Computed values

CuMoO4-III (P-1)
functional: r2SCAN+U
magnetization M: 0.0 μ_B/atom

Sr4Pt5 (Cmce, orthorhombic)
functional: r2SCAN
magnetization M: 0.0 μ_B/atom

MoMn3As3 (P-1, triclinic)
functional: r2SCAN+rVV10
magnetization M: 1.0 μ_B/atom

ordered SrMg0.75Zn1.25P2 (P3m1, trigonal)
functional: LAK
magnetization M: 0.0 μ_B/atom

Ag2IrWO6 (Cmmm)
functional: r2SCAN
magnetization M: 0.0 μ_B/atom

Th4NiBC2 (Amm2, orthorhombic)
functional: r2SCAN
magnetization M: 0.0 μ_B/atom

Ba3YN3 (P63/mmc, hexagonal)
functional: r2SCAN
remark: the magnetic order is undecided
magnetization M: 0.0 μ_B/atom

KNbMoO6 (Cc, monoclinic)
functional: r2SCAN+rVV10
magnetization M: 0.0 μ_B/atom

La5Cr5O14 (C2, monoclinic)
functional: r2SCAN+U
magnetization M: 0.0 μ_B/atom

Co3IrO6 (Ia-3, cubic)
functional: r2SCAN
remark: the magnetic order is undecided
magnetization M: 0.0 μ_B/atom

LiZn2O2F (Cmc21, orthorhombic)
functional: r2SCAN
magnetization M: 0.0 μ_B/atom

Yb2MnFeO6 (P21/c)
functional: r2SCAN
remark: the magnetic order is undecided
magnetization M: 0.2 μ_B/atom

ZrTi2Cu (Cmcm, orthorhombic)
functional: r2SCAN
remark: the magnetic order is undecided
magnetization M: 0.0 μ_B/atom

CaMg4Te5 (I-4, tetragonal)
functional: r2SCAN+rVV10
magnetization M: 0.0 μ_B/atom

Ga2N (C2221, orthorhombic)
functional: r2SCAN
magnetization M: 0.0 μ_B/atom

NiGeWO6 (Pnc2, orthorhombic)
functional: r2SCAN+U
magnetization M: 0.0 μ_B/atom

Li2Ba4MgIrO6F6 (I4/mmm, tetragonal)
functional: r2SCAN+rVV10
magnetization M: 0.0 μ_B/atom

Ca3Ti2O6 (C2/m, monoclinic)
functional: r2SCAN+U
magnetization M: 0.0 μ_B/atom

Ac4Ni5Hf4Sn3Sb2F10 (P3m1, trigonal)
functional: HSE06
magnetization M: 0.0 μ_B/atom

Mg3AgSb3 (P3m1, trigonal)
functional: r2SCAN+rVV10
magnetization M: 0.0 μ_B/atom

CuB2O4 (C2/c, monoclinic)
functional: r2SCAN+U
magnetization M: 0.0 μ_B/atom

In2WN2 (P-6m2, hexagonal)
functional: r2SCAN
magnetization M: 0.0 μ_B/atom

TiGa2Sn2 (P4/nmm, tetragonal)
functional: r2SCAN
magnetization M: 0.0 μ_B/atom

Y3MgSn2 (Pmn21, orthorhombic)
functional: r2SCAN
magnetization M: 0.3 μ_B/atom

ScNbOSe3 (P-1)
functional: r2SCAN+rVV10
remark: the magnetic order is undecided
magnetization M: 0.1 μ_B/atom

Hf3MoAs6 (P-31m)
functional: r2SCAN+rVV10
remark: the magnetic order is undecided
magnetization M: 0.0 μ_B/atom

Sc2RhO5 (C2/c, monoclinic)
functional: HSE06
magnetization M: 0.0 μ_B/atom

YAg2ScO4 (P-3m1, trigonal)
functional: r2SCAN
magnetization M: 0.0 μ_B/atom

NiZrWN4 (Pnma)
functional: r2SCAN
magnetization M: 0.0 μ_B/atom

NiFeCrS4 (Imma, orthorhombic)
functional: r2SCAN
magnetization M: 0.0 μ_B/atom

CaZn3Fe8O16 (C2, monoclinic)
functional: HSE06
remark: the magnetic order is undecided
magnetization M: 1.1 μ_B/atom

Ba6SrI14 (R-3, rhombohedral)
functional: r2SCAN
magnetization M: 0.0 μ_B/atom